Calculated properties

BaBi2Se4 in R-3m, rhombohedral was studied in vdW-DF3-opt1, where its hole effective mass (harmonic mean over directions) equals 0.303 m_e. Within DFT (PBEsol), Al4CS4 in Cmc21, orthorhombic is found to have a hole effective mass (harmonic mean over directions) of 0.839 m_e, a G_Hill of 36.39 GPa, an isotropic Young's modulus in the Voigt–Reuss–Hill (VRH) scheme of 92.59 GPa, a highest Γ-point phonon frequency of the simulation cell of 727.8 cm^-1, a ν_VRH of 0.272 and a longitudinal wave velocity of the polycrystalline aggregate of 7.057 km s⁻¹.